First-principles data

compound & space group & method & result \\
\hline
Na$_2$TaAsO$_6$ & #148 & PBEsol & m$_e$* 0.44 mₑ \\
γ-TiH & #131 & LDA & calculated E$_g$ 0.00 eV \\